First-principles data

* CdHgZnS3 [Pmm2]: DFT-PBEsol (remark: without LO-TO splitting) ω_max(Γ) 314 cm⁻¹
* Ge7Si [Cm], +4.5% shear strain between [100] and [010]: MACE-MPA-0 (machine-learned potential) (remark: without LO-TO splitting) ω_max(Γ) 345 cm⁻¹
* indium gallium antimonide In3Ga2Sb5 [I-4m2, #119]: DFT-r2SCAN (remark: without LO-TO splitting) ω_max(Γ) 211 cm⁻¹
* alpha-TiPd: DFT-r2SCAN (remark: without LO-TO splitting) ω_max(Γ) 247 cm⁻¹